r²SCAN predicts that crystalline HfNbC2 on amorphous HfO2 with 4.5 O/nm² between them (remark: a learned potential made the glass; this method failed its lab check) has an effective work function of 3.661 eV. r²SCAN predicts that the interface between HfIr and a-ZrO2 (remark: a learned potential made the glass; this method failed a lab check: effective work function on HfO₂) has an effective work function of 3.827 eV. r²SCAN predicts that the interface between crystalline MoOs and a-HfO2 (remark: a learned potential made the glass; this method failed its lab check) has an effective work function of 4.253 eV. r²SCAN gives the interface between largely disordered TiZr and a-Al2O3, with 4.5 O/nm² at the interface (remark: a learned potential made the glass; this method failed its lab check) an effective work function of 3.351 eV. r²SCAN gives the interface between largely disordered AgSr and a-HfO2, with 4.5 O/nm² at the interface (remark: a learned potential made the glass; this method failed its lab check) an effective work function of 3.552 eV. r²SCAN gives crystalline Nb3Ir on amorphous Al2O3 with 4.5 O/nm² between them (remark: a learned potential made the glass; this method failed its lab check) an effective work function of 4.314 eV. r²SCAN predicts that crystalline TiWN2 on amorphous Al2O3 with 4.5 O/nm² between them (remark: a learned potential made the glass; this method failed its lab check) has an effective work function of 5.072 eV. r²SCAN gives the interface between largely disordered MgY and a-Al2O3, with 4.5 O/nm² at the interface (remark: a learned potential made the glass; this method failed its lab check) an effective work function of 3.138 eV. r²SCAN gives the interface between crystalline Nb3WC4 and a-ZrO2, with 4.5 O/nm² at the interface (remark: a learned potential made the glass; this method failed its lab check) an effective work function of 4.036 eV. r²SCAN predicts that Sc3Pt on amorphous ZrO2 (remark: a learned potential made the glass; this method failed a lab check: effective work function on HfO₂) has an effective work function of 3.611 eV. r²SCAN predicts that the interface between crystalline HfTiN2 and a-Al2O3, with 7 O/nm² at the interface (remark: a learned potential made the glass; this method failed its lab check) has an effective work function of 5.361 eV. r²SCAN predicts that crystalline Al3Ti on amorphous HfSiO4 (remark: a learned potential made the glass; this method failed its lab check) has an effective work function of 4.157 eV.